Within r2SCAN+rVV10, the ordered LiSrSb0.75As0.25 (120) surface [Pmn21] is found to have a surface energy γ of 0.8 J m-2.
Within r2SCAN, the Ta4RePt2 (20-1) surface [P21/m] is found to have a surface energy γ of 2.4 J m-2.
Within r2SCAN, the KSc2OTe2 (001) surface [P4/mmm] is found to have a surface energy γ of 0.2 J m-2.
Within r2SCAN, the FeOs (211) surface [Pm-3m] is found to have a surface energy γ of 3.1 J m-2.